Computed values

r²SCAN+rVV10 predicts that a parallel bilayer of GaSe-type AlS on GaS midway between AbbA BccB and AbbA CaaC stacking (sites lettered from the bottom, anions in capitals, strained to a common lattice) (remark: not checked against measurements) has an energy difference ΔE from the AbbA BccB stacking order of 12.17 meV per unit cell, an interlayer spacing d (between the facing atomic planes) of 3.330 Å and a potential step (top vacuum minus bottom vacuum) of 24.4 mV. r²SCAN gives a W–Si defect pair (WHf–SiHf) in monoclinic HfO2 (charge +2) (remark: such values missed their lab check, which had only other elements) a Hf 4f binding energy shift relative to defect-free bulk in the initial-state approximation (single atom 3.0 Å from the defect centre) of 0.66 eV, a Hf 4f binding energy shift relative to defect-free bulk in the initial-state approximation (single atom 4.5 Å from the defect centre) of 0.66 eV and a Hf 4f binding energy shift relative to defect-free bulk in the initial-state approximation (single atom 4.6 Å from the defect centre) of 0.29 eV. HSE06-D3(BJ)//r²SCAN+rVV10 with a ωB97M-V cluster correction gives the etch step (*Si)2(*SiI)SiI + H2O(g) → (*Si)2(*SiI)Si(OH) + HI(g) (H2O replacing I) on (100) silicon with a 2×1 dimer reconstruction and every dimer atom singly I-terminated (1.18 nm² cell) (remark: r2SCAN+rVV10 missed its lab check on barriers; a higher saddle may lie on the way; includes the strain of a crowded layer) an activation barrier relative to the adsorbed reactants of 1.06 eV, a barrier height relative to the separated reactants of 0.90 eV, a transition-state energy relative to the adsorbed products of 1.15 eV and a ΔE_overall (maximum of later-state minus earlier-state energy, incl. desorption) of 1.06 eV. TASK gives an O vacancy near the interface of orthorhombic HfO2(100) on amorphous Al2O3 (2.8 Å into the orthorhombic HfO2 from interface 2, at a site bonded to 4 Hf) (remark: one site in one model; a nearby site is lower; a lower state of another sort isn't counted; the same calculation in HSE06 missed its lab check) a disproportionation energy U_eff for 2 D^q → D^(q+1) + D^(q−1), q = +1 of -0.05 eV.